r2SCAN gives Ag2HgSiSe3S (Cm) (temperature: 300, carriers: electrons, doping: 19) an effective polar optical phonon energy of 13 meV and a longitudinal elastic stiffness given to AMSET of 62 GPa.
r2SCAN gives LiCd2InSe4 (Cm) (temperature: 300, carriers: holes, doping: 19) an effective polar optical phonon energy of 22 meV and a longitudinal elastic stiffness given to AMSET of 61 GPa.